{"formula": "ZnTiAs2O6", "sg": "Pm", "xc": "r2SCAN", "number of 4p electrons per arsenic atom in filled states": 1.6, "barycentre of the filled part of the As 4p band referenced to the valence band edge Ev [eV]": -3.49, "number of 2p electrons per oxygen atom in filled states": 5.0, "barycentre of the filled part of the O 2p band referenced to the valence band edge Ev [eV]": -2.86}
{"formula": "C3H9Cl2N5", "sg": "P-1", "xc": "r2SCAN+rVV10", "number of 2p electrons per carbon atom in filled states": 2.4, "barycentre of the filled part of the C 2p band referenced to the valence band edge Ev [eV]": -5.53, "number of 1s electrons per hydrogen atom in filled states": 0.5, "barycentre of the filled part of the H 1s band referenced to the valence band edge Ev [eV]": -7.75, "number of 2p electrons per nitrogen atom in filled states": 3.7, "barycentre of the filled part of the N 2p band referenced to the valence band edge Ev [eV]": -6.47}
{"formula": "Ti₅AgZn₄", "sg": "P4/mmm", "xc": "r2SCAN", "number of 3d electrons per titanium atom in filled states": 3.1, "occupied Ti 3d band center relative to the Fermi level [eV]": -1.40, "number of 4d electrons per silver atom in filled states": 9.7, "occupied Ag 4d band center relative to the Fermi level [eV]": -5.32, "number of 3d electrons per zinc atom in filled states": 9.9, "occupied Zn 3d band center relative to the Fermi level [eV]": -7.19}
{"formula": "SrMg₂In₂", "sg": "I4/mmm", "xc": "r2SCAN", "number of 5s electrons per indium atom in filled states": 1.5, "occupied In 5s band center relative to the Fermi level [eV]": -5.53, "number of 5p electrons per indium atom in filled states": 3.3, "occupied In 5p band center relative to the Fermi level [eV]": -1.61}
{"formula": "BaNi5InP2", "sg": "P4/mmm", "xc": "r2SCAN", "number of 5p electrons per indium atom in filled states": 2.6, "occupied In 5p band center relative to the Fermi level [eV]": -3.75, "number of 3p electrons per phosphorus atom in filled states": 4.1, "occupied P 3p band center relative to the Fermi level [eV]": -4.15}
{"formula": "CaPt2In7", "sg": "I4/mmm", "xc": "r2SCAN", "number of 5d electrons per platinum atom in filled states": 9.0, "occupied Pt 5d band center relative to the Fermi level [eV]": -3.53, "number of 5s electrons per indium atom in filled states": 1.2, "occupied In 5s band center relative to the Fermi level [eV]": -5.58, "number of 5p electrons per indium atom in filled states": 2.0, "occupied In 5p band center relative to the Fermi level [eV]": -3.25}
{"formula": "CaPd₅B₂", "sg": "Immm", "xc": "r2SCAN", "number of 4d electrons per palladium atom in filled states": 9.3, "occupied Pd 4d band center relative to the Fermi level [eV]": -3.47, "number of 2p electrons per boron atom in filled states": 2.3, "occupied B 2p band center relative to the Fermi level [eV]": -4.34}
{"formula": "MnFe₂Ge₃", "sg": "Cmmm", "xc": "r2SCAN", "number of 3d electrons per manganese atom in filled states": 5.9, "occupied Mn 3d band center relative to the Fermi level [eV]": -2.58, "number of 3d electrons per iron atom in filled states": 6.9, "occupied Fe 3d band center relative to the Fermi level [eV]": -2.80, "number of 4s electrons per germanium atom in filled states": 1.5, "occupied Ge 4s band center relative to the Fermi level [eV]": -9.36}
{"formula": "Sr4IrIn", "sg": "C2/c", "xc": "r2SCAN", "number of 5d electrons per iridium atom in filled states": 8.8, "occupied Ir 5d band center relative to the Fermi level [eV]": -1.94, "number of 5s electrons per indium atom in filled states": 1.7, "occupied In 5s band center relative to the Fermi level [eV]": -5.14, "number of 5p electrons per indium atom in filled states": 3.4, "occupied In 5p band center relative to the Fermi level [eV]": -0.94}
{"formula": "C12H9InO6", "sg": "Pmc21", "xc": "r2SCAN+rVV10", "number of 5s electrons per indium atom in filled states": 0.6, "barycentre of the filled part of the In 5s band referenced to the valence band edge Ev [eV]": -6.30, "number of 5p electrons per indium atom in filled states": 0.8, "barycentre of the filled part of the In 5p band referenced to the valence band edge Ev [eV]": -5.09, "number of 1s electrons per hydrogen atom in filled states": 0.6, "barycentre of the filled part of the H 1s band referenced to the valence band edge Ev [eV]": -6.45}
{"formula": "Cs₂LaInCl₆", "sg": "P2₁/c", "xc": "r2SCAN+rVV10", "number of 5p electrons per cesium atom in filled states": 6.0, "barycentre of the filled part of the Cs 5p band referenced to the valence band edge Ev [eV]": -7.50, "number of 5d electrons per lanthanum atom in filled states": 1.6, "number of 4f electrons per lanthanum atom in filled states": 0.2, "barycentre of the filled part of the La 4f band referenced to the valence band edge Ev [eV]": -2.27, "number of 5s electrons per indium atom in filled states": 1.9}
{"formula": "Pt₃CuBe₂", "sg": "P4/mmm", "xc": "r2SCAN", "number of 5d electrons per platinum atom in filled states": 9.0, "occupied Pt 5d band center relative to the Fermi level [eV]": -3.89, "number of 3d electrons per copper atom in filled states": 9.7, "occupied Cu 3d band center relative to the Fermi level [eV]": -2.37}
{"formula": "ordered VW₁.₅Mo₀.₅", "sg": "C2/m", "xc": "r2SCAN", "number of 3d electrons per vanadium atom in filled states": 3.9, "occupied V 3d band center relative to the Fermi level [eV]": -1.54, "number of 5d electrons per tungsten atom in filled states": 5.0, "occupied W 5d band center relative to the Fermi level [eV]": -2.70, "number of 4d electrons per molybdenum atom in filled states": 5.3, "occupied Mo 4d band center relative to the Fermi level [eV]": -2.46}
{"formula": "Ag₂GeO₃", "sg": "Cmc2₁", "xc": "r2SCAN", "number of 2p electrons per oxygen atom in filled states": 5.0, "barycentre of the filled part of the O 2p band referenced to the valence band edge Ev [eV]": -3.70}
{"formula": "Eu₂VO₄", "sg": "C2/m", "xc": "r2SCAN+U", "number of 5d electrons per europium atom in filled states": 1.0, "occupied Eu 5d band center relative to the Fermi level [eV]": -4.62, "number of 4f electrons per europium atom in filled states": 6.6, "occupied Eu 4f band center relative to the Fermi level [eV]": -0.47, "number of 3d electrons per vanadium atom in filled states": 3.1, "occupied V 3d band center relative to the Fermi level [eV]": -3.52}
{"formula": "RbTc2F11", "sg": "Ibam", "xc": "r2SCAN", "number of 4p electrons per rubidium atom in filled states": 6.0, "barycentre of the filled part of the Rb 4p band referenced to the valence band edge Ev [eV]": -8.48, "number of 4d electrons per technetium atom in filled states": 4.2, "barycentre of the filled part of the Tc 4d band referenced to the valence band edge Ev [eV]": -4.53, "number of 2p electrons per fluorine atom in filled states": 5.5, "barycentre of the filled part of the F 2p band referenced to the valence band edge Ev [eV]": -4.03}
{"formula": "C₅H₆N₄O₄", "sg": "P2₁/c", "xc": "r2SCAN+rVV10", "number of 2p electrons per nitrogen atom in filled states": 2.5, "barycentre of the filled part of the N 2p band referenced to the valence band edge Ev [eV]": -5.37}
{"formula": "Hf₂Ga₂Al", "sg": "Fdd2", "xc": "r2SCAN", "number of 3p electrons per aluminum atom in filled states": 2.1, "occupied Al 3p band center relative to the Fermi level [eV]": -3.67}
{"formula": "MnPd8Ge2", "sg": "Cm", "xc": "r2SCAN", "number of 3d electrons per manganese atom in filled states": 5.4, "occupied Mn 3d band center relative to the Fermi level [eV]": -3.10, "number of 4d electrons per palladium atom in filled states": 9.4, "occupied Pd 4d band center relative to the Fermi level [eV]": -2.89, "number of 4s electrons per germanium atom in filled states": 1.4, "occupied Ge 4s band center relative to the Fermi level [eV]": -9.42}
{"formula": "maghrebite (MgAl₂(AsO₄)₂(OH)₂·8H₂O)", "xc": "r2SCAN", "number of 4p electrons per arsenic atom in filled states": 1.2, "barycentre of the filled part of the As 4p band referenced to the valence band edge Ev [eV]": -4.41, "number of 2p electrons per oxygen atom in filled states": 5.1, "barycentre of the filled part of the O 2p band referenced to the valence band edge Ev [eV]": -2.87}
{"formula": "RbPdRu2O8", "sg": "C2/m", "xc": "r2SCAN", "number of 2p electrons per oxygen atom in filled states": 4.7, "barycentre of the filled part of the O 2p band referenced to the valence band edge Ev [eV]": -4.51}
{"formula": "Na₃CeSc₂S₆", "sg": "C2/m", "xc": "r2SCAN", "number of 5d electrons per cerium atom in filled states": 1.8, "number of 4f electrons per cerium atom in filled states": 1.2, "barycentre of the filled part of the Ce 4f band referenced to the valence band edge Ev [eV]": -0.36, "number of 3d electrons per scandium atom in filled states": 1.5, "number of 3p electrons per sulfur atom in filled states": 4.9, "barycentre of the filled part of the S 3p band referenced to the valence band edge Ev [eV]": -3.55}
{"formula": "La₈Ag₂C", "sg": "C2/m", "xc": "r2SCAN", "number of 2p electrons per carbon atom in filled states": 3.1, "occupied C 2p band center relative to the Fermi level [eV]": -1.79}
{"formula": "La₅RuSi₂", "sg": "Pbam", "xc": "r2SCAN", "number of 3p electrons per silicon atom in filled states": 3.0, "occupied Si 3p band center relative to the Fermi level [eV]": -1.57}